Computed values

With HSE06, we obtain for a (100)-oriented slab of AgBa<sub>2</sub> (~12 Å thick) a calculated band gap of 0.0 eV.
Calculations on P at the S position in C<sub>4</sub>CdHgN<sub>4</sub>S<sub>4</sub> (space group No. 82) (8.33% P-doped) with DD-RSH-CAM yield a calculated gap between filled and empty levels of 3.263 eV, a net spin moment of the cell of 1 μB and a largest spin moment on one atom of 0.376 μB.
With HSE06, we obtain for a (100) film of Mg2LaSnGe (about 9 Å thick, with Cd for the outermost Mg) a work function of 3.3 eV.
Calculations on HgSb<sub>2</sub>(110) surface (space group No. 141) (t<sub>film</sub> = 10.3 Å) with LDA (remark: doubtful: it includes the strain energy of another functional's geometry) yield a surface energy of 0.6 J/m².
With HSE06, we obtain for the (010) surface of Ca3Ni2Ga4 (space group C2/m) (4.3 Å film) (remark: doubtful: it includes the strain energy of another functional's geometry) a surface energy of 0.9 J/m².
Calculations on a 2D form of Cu<sub>2</sub>HfSe<sub>3</sub> (space group No. 11) (2-layer-thick film) with r2SCAN+D3(BJ) yield a mean electron effective mass of 0.34 electron masses.
Calculations on zinc titanium nitride(010) surface (space group No. 33) (t<sub>film</sub> = 9.7 Å) with HSE06 yield a calculated smallest direct gap of 3.364 eV.
With HSE06, we obtain for Au<sub>2</sub>Zn<sub>3</sub>(100) surface (space group No. 43) (t<sub>film</sub> = 9.2 Å) (remark: doubtful: it includes the strain energy of another functional's geometry) a surface energy of 0.7 J/m².
With HSE06, we obtain for B<sub>3</sub>BrCl<sub>2</sub>O<sub>9</sub>Sn<sub>6</sub> (space group No. 146) a hole mass (harmonic mean over directions) of 0.991 m_e and an energy of mixing from Sn2BO3Br and Sn2BO3Cl in the P321 structure of 1.520 meV/atom.
Calculations on Sn2ReWS6Se2 (space group Cm) with rev-vdW-DF2 yield a formation energy of -0.3 eV per atom.
Calculations on Hf<sub>2</sub>MoN<sub>2</sub>Ti(010) surface (space group No. 38) (t<sub>film</sub> = 11.2 Å) with HSE06 yield a density of states within about 0.2 eV of the Fermi level of 0.392 states/eV per atom.
Calculations on a neutral Te vacancy in TiTe (space group I41md) (36-atom cell, Ti-rich) with MS0 (remark: doubtful: it includes the strain energy of another functional's geometry) yield a formation energy of 2.5 eV.
With r2SCAN+D4, we obtain for a 2D form of BiFSe<sub>2</sub>Sr (space group No. 129) (1L nanosheet) a calculated band gap of 0.9 eV.
With r2SCAN, we obtain for CF<sub>2</sub>Ho<sub>2</sub> (space group No. 164) a net magnetic moment of 1.6 μB per atom.
With HSE06, we obtain for AgAuCdO4 (space group P-1) a volume of 13 Å³ per atom.
Calculations on the (110) surface of HfAu2Zn (space group Fm-3m) (9.2 Å film) with PBEsol yield a work function of 4.7 eV.